First-principles data

Within HSE06 hybrid DFT, the orthorhombic Ba3GeO (001) surface (space group Pnma) (3.7 Å thick) is found to have a conduction band minimum below the vacuum level of 2.0 eV.
the monoclinic MgHgS2 (010) surface (space group Cm) (10.3 Å thick) was studied in DFT (PBEsol), where its conduction band minimum below the vacuum level equals 4.4 eV.